Within LAK on r2SCAN geometries, a Zn atom (neighbours O at 1.94, 2.00, 2.04 and 2.14 Å; H at 1.66 Å; nearest metal Ga at 2.80 Å; 1.66 Å from the defect) at interstitial H (charge 0; as H on metal; nearest metals Zn at 1.7 Å, Ga at 2.2 Å, Ga at 2.7 Å, In at 2.9 Å and Zn at 3.2 Å) in a-InGaZnO4 cooled at a rate of 3 × 10¹² K/s (remark: a learned potential made the glass; the isotropic part lacks core polarization; this form is never the stable one in HSE06) is found to have an a_iso(⁶⁷Zn) of -44.7 MHz, a zinc-67 principal hyperfine parameter A of smallest magnitude of -22.1 MHz, a ⁶⁷Zn hyperfine principal value (intermediate in magnitude) of -45.5 MHz and a largest-magnitude ⁶⁷Zn A-tensor principal component of -66.5 MHz.
A Zn atom (neighbours O at 1.92, 1.97, 2.00 and 2.02 Å; nearest metal Zn at 3.08 Å; 4.44 Å from the defect) at an O vacancy (charge +1; the missing O was bonded to 2 Ga and 1 Zn; nearest metals Ga at 1.9 Å, Zn at 2.3 Å, Ga at 2.4 Å, Ga at 2.9 Å and Ga at 3.3 Å) in amorphous GaZnO_x (Ga/Zn = 2/1) was studied in HSE06 on r2SCAN geometries (remark: not checked against measurements; a learned potential made the glass; the isotropic part lacks core polarization; this form is never the stable one in HSE06), where its a_iso(⁶⁷Zn) equals 20.3 MHz, its zinc-67 principal hyperfine parameter A of smallest magnitude equals 19.4 MHz, its ⁶⁷Zn hyperfine principal value (intermediate in magnitude) equals 19.6 MHz and its largest-magnitude ⁶⁷Zn A-tensor principal component equals 21.9 MHz.
Within DFT (r2SCAN), a Zn atom (neighbours O at 1.91, 1.94, 1.96 and 2.37 Å; nearest metal Zn at 2.72 Å; 3.84 Å from the defect) at an O vacancy holding one H (charge 0; as H on metal; the missing O was bonded to 3 In and 1 Zn; nearest metals Zn at 1.9 Å, In at 2.5 Å, Zn at 2.6 Å, In at 2.6 Å and In at 2.8 Å) in amorphous 5:1:6 indium-gallium-zinc oxide (remark: not checked against measurements; a learned potential made the glass; the structure isn't a minimum in HSE06; it may ionize in a larger cell; the isotropic part lacks core polarization; this form is never the stable one in HSE06) is found to have an a_iso(⁶⁷Zn) of 109 MHz, a zinc-67 principal hyperfine parameter A of smallest magnitude of 104 MHz, a ⁶⁷Zn hyperfine principal value (intermediate in magnitude) of 106 MHz and a largest-magnitude ⁶⁷Zn A-tensor principal component of 117 MHz.
A Zn atom (neighbours O at 1.94, 1.97, 1.99 and 2.16 Å; H at 1.77 Å; nearest metal Zn at 2.69 Å; 1.77 Å from the defect) at interstitial H (charge 0; as H on metal; nearest metals Zn at 1.8 Å, Zn at 1.8 Å, Zn at 2.6 Å, Zn at 2.7 Å and Zn at 3.1 Å) in amorphous Ga-Zn oxide (Ga:Zn = 1:5) was studied in LAK on r2SCAN geometries (remark: a learned potential made the glass; the structure isn't a minimum in HSE06; the isotropic part lacks core polarization; this form is never the stable one in HSE06), where its a_iso(⁶⁷Zn) equals -50.0 MHz, its zinc-67 principal hyperfine parameter A of smallest magnitude equals -33.8 MHz, its ⁶⁷Zn hyperfine principal value (intermediate in magnitude) equals -53.6 MHz and its largest-magnitude ⁶⁷Zn A-tensor principal component equals -62.7 MHz.
Within LAK on r2SCAN geometries, a Zn atom (neighbours O at 1.88, 1.95, 1.99 and 2.14 Å; nearest metal Zn at 2.82 Å; 2.38 Å from the defect) at an O vacancy (charge +1; the missing O was bonded to 2 Ga and 2 Zn; nearest metals Ga at 1.9 Å, Zn at 2.4 Å, Zn at 2.4 Å, Ga at 2.7 Å and Ga at 3.5 Å) in amorphous In-Ga-Zn oxide (In:Ga:Zn = 1:3:6) (remark: not checked against measurements; a learned potential made the glass; the isotropic part lacks core polarization; this form is never the stable one in HSE06) is found to have an a_iso(⁶⁷Zn) of -1.6 MHz, a zinc-67 principal hyperfine parameter A of smallest magnitude of 1.3 MHz, a ⁶⁷Zn hyperfine principal value (intermediate in magnitude) of -2.3 MHz and a largest-magnitude ⁶⁷Zn A-tensor principal component of -3.8 MHz.
Within HSE06 on r2SCAN geometries, a Zn atom (neighbours O at 1.93, 1.96, 2.03 and 2.17 Å; nearest metal Zn at 3.02 Å; 4.6 Å from the defect) at an O vacancy (charge +1; the missing O was bonded to 4 Zn; nearest metals Zn at 1.8 Å, Zn at 2.0 Å, Zn at 2.1 Å, Ga at 2.9 Å and Zn at 3.0 Å) in amorphous GaZnO_x (Ga/Zn = 1/2) (remark: not checked against measurements; a learned potential made the glass; the isotropic part lacks core polarization; this form is never the stable one in HSE06) is found to have an a_iso(⁶⁷Zn) of 12.9 MHz, a zinc-67 principal hyperfine parameter A of smallest magnitude of 12.3 MHz, a ⁶⁷Zn hyperfine principal value (intermediate in magnitude) of 12.7 MHz and a largest-magnitude ⁶⁷Zn A-tensor principal component of 13.9 MHz.
Within LAK on r2SCAN geometries, a Zn atom (neighbours O at 1.96, 2.02, 2.07 and 2.29 Å; H at 1.72 Å; nearest metal Zn at 2.75 Å; 1.72 Å from the defect) at an O vacancy holding two H (charge +1; as two H on metals; the missing O was bonded to 4 Zn; nearest metals Zn at 1.8 Å, Zn at 1.9 Å, Zn at 2.3 Å, Zn at 2.4 Å and Zn at 3.1 Å) in amorphous InZnO_x (In/Zn = 1/5) (remark: a learned potential made the glass; the structure isn't a minimum in HSE06; the isotropic part lacks core polarization; this form is never the stable one in HSE06) is found to have an a_iso(⁶⁷Zn) of -36.6 MHz, a zinc-67 principal hyperfine parameter A of smallest magnitude of -25.2 MHz, a ⁶⁷Zn hyperfine principal value (intermediate in magnitude) of -32.0 MHz and a largest-magnitude ⁶⁷Zn A-tensor principal component of -52.7 MHz.
Within DFT (r2SCAN), a Zn atom (neighbours O at 1.85, 1.86 and 2.02 Å; nearest metal In at 3.05 Å; 2.39 Å from the defect) at an O vacancy (charge +1; the missing O was bonded to 1 In, 1 Ga and 2 Zn; nearest metals In at 1.8 Å, Zn at 2.4 Å, Zn at 2.4 Å, Ga at 2.7 Å and Zn at 3.4 Å) in amorphous 1:1:2 indium-gallium-zinc oxide (remark: not checked against measurements; a learned potential made the glass; the isotropic part lacks core polarization; this form is never the stable one in HSE06) is found to have an a_iso(⁶⁷Zn) of -6.4 MHz, a zinc-67 principal hyperfine parameter A of smallest magnitude of 1.6 MHz, a ⁶⁷Zn hyperfine principal value (intermediate in magnitude) of -6.8 MHz and a largest-magnitude ⁶⁷Zn A-tensor principal component of -13.9 MHz.
A Zn atom (neighbours O at 1.90, 1.90 and 2.11 Å; nearest metal Ga at 2.89 Å; 2.04 Å from the defect) at an O vacancy (charge +1; the missing O was bonded to 2 Ga and 1 Zn; nearest metals Ga at 1.8 Å, Zn at 2.0 Å, Ga at 2.7 Å, Ga at 3.2 Å and Ga at 3.7 Å) in amorphous GaZnO_x (Ga/Zn = 5/1) was studied in HSE06 on r2SCAN geometries (remark: not checked against measurements; a learned potential made the glass; the isotropic part lacks core polarization; this form is never the stable one in HSE06), where its a_iso(⁶⁷Zn) equals 99.0 MHz, its zinc-67 principal hyperfine parameter A of smallest magnitude equals 92.0 MHz, its ⁶⁷Zn hyperfine principal value (intermediate in magnitude) equals 94.0 MHz and its largest-magnitude ⁶⁷Zn A-tensor principal component equals 109 MHz.
A Zn atom (neighbours O at 1.87, 1.93 and 2.01 Å; nearest metal Zn at 3.00 Å; 2.25 Å from the defect) at an O vacancy (charge +1; the missing O was bonded to 1 In, 1 Ga and 2 Zn; nearest metals Ga at 2.0 Å, Zn at 2.1 Å, Zn at 2.3 Å, In at 2.6 Å and Ga at 3.3 Å) in amorphous 3:1:2 indium-gallium-zinc oxide was studied in HSE06 on r2SCAN geometries (remark: not checked against measurements; a learned potential made the glass; the isotropic part lacks core polarization; this form is never the stable one in HSE06), where its a_iso(⁶⁷Zn) equals 32.6 MHz, its zinc-67 principal hyperfine parameter A of smallest magnitude equals 27.0 MHz, its ⁶⁷Zn hyperfine principal value (intermediate in magnitude) equals 29.0 MHz and its largest-magnitude ⁶⁷Zn A-tensor principal component equals 41.7 MHz.
Within LAK on r2SCAN geometries, a Zn atom (neighbours O at 1.94, 1.97, 2.01 and 2.05 Å; nearest metal In at 2.96 Å; 4.77 Å from the defect) at an O vacancy (charge +1; the missing O was bonded to 1 In, 1 Ga and 1 Zn; nearest metals Ga at 2.0 Å, Zn at 2.0 Å, In at 2.9 Å, Ga at 3.1 Å and Ga at 3.2 Å) in amorphous In-Ga-Zn oxide (In:Ga:Zn = 1:2:1) (remark: not checked against measurements; a learned potential made the glass; the isotropic part lacks core polarization; this form is never the stable one in HSE06) is found to have an a_iso(⁶⁷Zn) of 11.9 MHz, a zinc-67 principal hyperfine parameter A of smallest magnitude of 11.1 MHz, a ⁶⁷Zn hyperfine principal value (intermediate in magnitude) of 11.5 MHz and a largest-magnitude ⁶⁷Zn A-tensor principal component of 13.2 MHz.
A Zn atom (neighbours O at 1.92, 1.97 and 2.00 Å; nearest metal Zn at 2.49 Å; 2.06 Å from the defect) with the most spin in its sphere at an O vacancy (charge +1; the missing O was bonded to 1 In and 3 Zn; nearest metals Zn at 1.6 Å, In at 2.1 Å, Zn at 2.1 Å, Zn at 2.5 Å and Zn at 3.1 Å) in amorphous InZnO_x (In/Zn = 1/3) was studied in LAK on r2SCAN geometries (remark: not checked against measurements; a learned potential made the glass; it may ionize in a larger cell; the isotropic part lacks core polarization; this form is never the stable one in HSE06), where its a_iso(⁶⁷Zn) equals 231 MHz, its zinc-67 principal hyperfine parameter A of smallest magnitude equals 219 MHz, its ⁶⁷Zn hyperfine principal value (intermediate in magnitude) equals 223 MHz and its largest-magnitude ⁶⁷Zn A-tensor principal component equals 250 MHz.
Within HSE06 on r2SCAN geometries, a Zn atom (neighbours O at 1.85 and 2.00 Å; nearest metal Ga at 2.71 Å; 2.17 Å from the defect) with the most spin in its sphere at an O vacancy (charge +1; the missing O was bonded to 2 Ga and 1 Zn; nearest metals Ga at 1.9 Å, Zn at 2.2 Å, Ga at 2.9 Å, Ga at 3.0 Å and Ga at 3.6 Å) in amorphous GaZnO_x (Ga/Zn = 1/1) (remark: not checked against measurements; a learned potential made the glass; the isotropic part lacks core polarization; this form is never the stable one in HSE06) is found to have an a_iso(⁶⁷Zn) of 379 MHz, a zinc-67 principal hyperfine parameter A of smallest magnitude of 367 MHz, a ⁶⁷Zn hyperfine principal value (intermediate in magnitude) of 369 MHz and a largest-magnitude ⁶⁷Zn A-tensor principal component of 401 MHz.
A Zn atom (neighbours O at 1.96, 1.97, 1.97 and 1.98 Å; H at 2.09 Å; nearest metal Zn at 2.96 Å; 2.09 Å from the defect) at interstitial H (charge 0; as H on metal; nearest metals Zn at 1.8 Å, Zn at 2.1 Å, Ga at 2.4 Å, Zn at 2.4 Å and Zn at 2.9 Å) in amorphous 1:1:4 indium-gallium-zinc oxide was studied in HSE06 on r2SCAN geometries (remark: a learned potential made the glass; the isotropic part lacks core polarization; this form is never the stable one in HSE06), where its a_iso(⁶⁷Zn) equals -18.4 MHz, its zinc-67 principal hyperfine parameter A of smallest magnitude equals -14.0 MHz, its ⁶⁷Zn hyperfine principal value (intermediate in magnitude) equals -20.4 MHz and its largest-magnitude ⁶⁷Zn A-tensor principal component equals -20.7 MHz.
Within HSE06 on r2SCAN geometries, a Zn atom (neighbours O at 1.96, 1.98, 2.00 and 2.14 Å; H at 1.72 Å; nearest metal In at 3.06 Å; 1.72 Å from the defect) at interstitial H (charge 0; as H on metal; nearest metals Zn at 1.7 Å, Zn at 1.9 Å, Zn at 2.5 Å, Zn at 3.1 Å and Zn at 3.1 Å) in amorphous InZnO_x (In/Zn = 1/1) (remark: a learned potential made the glass; the structure isn't a minimum in HSE06; the isotropic part lacks core polarization; this form is never the stable one in HSE06) is found to have an a_iso(⁶⁷Zn) of -36.8 MHz, a zinc-67 principal hyperfine parameter A of smallest magnitude of -20.0 MHz, a ⁶⁷Zn hyperfine principal value (intermediate in magnitude) of -39.6 MHz and a largest-magnitude ⁶⁷Zn A-tensor principal component of -50.9 MHz.
Within HSE06 on r2SCAN geometries, a Zn atom (neighbours O at 1.95, 1.98, 2.00 and 2.08 Å; H at 1.75 Å; nearest metal In at 3.07 Å; 1.75 Å from the defect) at interstitial H (charge 0; as H on metal; nearest metals Zn at 1.7 Å, In at 2.2 Å, In at 2.8 Å, In at 3.0 Å and Ga at 3.2 Å) in amorphous In-Ga-Zn oxide (In:Ga:Zn = 10:1:1) (remark: a learned potential made the glass; the structure isn't a minimum in HSE06; the isotropic part lacks core polarization; this form is never the stable one in HSE06) is found to have an a_iso(⁶⁷Zn) of -36.7 MHz, a zinc-67 principal hyperfine parameter A of smallest magnitude of -21.1 MHz, a ⁶⁷Zn hyperfine principal value (intermediate in magnitude) of -37.5 MHz and a largest-magnitude ⁶⁷Zn A-tensor principal component of -51.5 MHz.
A Zn atom (neighbours O at 1.93, 1.96, 2.02 and 2.19 Å; nearest metal In at 2.96 Å; 2.16 Å from the defect) at an O vacancy (charge +1; the missing O was bonded to 3 In and 1 Zn; nearest metals In at 2.1 Å, Zn at 2.2 Å, In at 2.2 Å, In at 2.6 Å and Ga at 3.3 Å) in amorphous 2:1:1 indium-gallium-zinc oxide was studied in DFT (r2SCAN) (remark: not checked against measurements; a learned potential made the glass; it may ionize in a larger cell; the isotropic part lacks core polarization; this form is never the stable one in HSE06), where its a_iso(⁶⁷Zn) equals 39.7 MHz, its zinc-67 principal hyperfine parameter A of smallest magnitude equals 38.1 MHz, its ⁶⁷Zn hyperfine principal value (intermediate in magnitude) equals 38.5 MHz and its largest-magnitude ⁶⁷Zn A-tensor principal component equals 42.6 MHz.
Within DFT (r2SCAN), a Zn atom (neighbours O at 1.89, 1.92, 2.03 and 2.13 Å; H at 1.80 Å; nearest metal Zn at 2.94 Å; 1.8 Å from the defect) at interstitial H (charge 0; as H on metal; nearest metals Zn at 1.8 Å, In at 2.0 Å, Zn at 3.1 Å, In at 3.1 Å and Zn at 3.1 Å) in amorphous 4:2:3 indium-gallium-zinc oxide (remark: a learned potential made the glass; the structure isn't a minimum in HSE06; the isotropic part lacks core polarization; this form is never the stable one in HSE06) is found to have an a_iso(⁶⁷Zn) of -55.4 MHz, a zinc-67 principal hyperfine parameter A of smallest magnitude of -42.9 MHz, a ⁶⁷Zn hyperfine principal value (intermediate in magnitude) of -48.1 MHz and a largest-magnitude ⁶⁷Zn A-tensor principal component of -75.2 MHz.
Within LAK on r2SCAN geometries, a Zn atom (neighbours O at 1.87, 1.99 and 2.04 Å; nearest metal In at 2.66 Å; 3.06 Å from the defect) at an O vacancy holding one H (charge 0; as H on metal; the missing O was bonded to 3 Zn; nearest metals Zn at 1.6 Å, Zn at 1.7 Å, Zn at 2.8 Å, Zn at 3.1 Å and In at 3.2 Å) in amorphous InZnO_x (In/Zn = 1/2) (remark: not checked against measurements; a learned potential made the glass; the isotropic part lacks core polarization; this form is never the stable one in HSE06) is found to have an a_iso(⁶⁷Zn) of 323 MHz, a zinc-67 principal hyperfine parameter A of smallest magnitude of 309 MHz, a ⁶⁷Zn hyperfine principal value (intermediate in magnitude) of 311 MHz and a largest-magnitude ⁶⁷Zn A-tensor principal component of 348 MHz.
A Zn atom (neighbours O at 1.91, 1.93, 1.99 and 2.00 Å; nearest metal Zn at 2.74 Å; 4.83 Å from the defect) at an O vacancy (charge +1; the missing O was bonded to 2 Ga and 1 Zn; nearest metals Ga at 1.6 Å, Ga at 1.9 Å, Zn at 2.1 Å, Zn at 3.8 Å and Ga at 3.8 Å) in amorphous 1:3:2 indium-gallium-zinc oxide was studied in LAK on r2SCAN geometries (remark: not checked against measurements; a learned potential made the glass; the isotropic part lacks core polarization; this form is never the stable one in HSE06), where its a_iso(⁶⁷Zn) equals 12.0 MHz, its zinc-67 principal hyperfine parameter A of smallest magnitude equals 11.2 MHz, its ⁶⁷Zn hyperfine principal value (intermediate in magnitude) equals 11.6 MHz and its largest-magnitude ⁶⁷Zn A-tensor principal component equals 13.1 MHz.